Al3Mo8N16 [P2/m, monoclinic], (10-1)-oriented surface; r²SCAN; work function: 5.5 eV
Ca4MgIr2ICl [I4/mcm, tetragonal]; r²SCAN (remark: the magnetic order is undecided); largest atomic moment: 0.18 μB; magnetisation: 0.02 T; size of the spin polarisation at Fermi level: 33 %; lead of parallel spins over the best other order: 0.0 meV per magnetic atom
Li8Hf3TiN8 [P-1], neutral N vacancy, N-rich; r²SCAN; defect formation energy: 3.8 eV
Ce6TaN8 [Fm-3m, cubic]; r²SCAN; energy of formation: -1.6 eV per atom
Pd8Al11 [P3m1, trigonal]; r²SCAN; density: 6.06 g/cm³; energy above competing phases: 117 meV/atom; cohesive energy: 4.52 eV/atom; states at Fermi level: 0.27 per eV per atom
Lu3Ru4Ge13 [Pm-3n], (110) surface; r²SCAN; surface energy: 1.1 J/m²
Zr7Sn16TcO48 [P-31m]; r²SCAN; shear modulus: 102 GPa; Young's modulus: 263 GPa
NiCuBi2 [P-3m1, trigonal], (10-10)-oriented surface, without spin polarization; r²SCAN; surface energy: 0.7 J/m²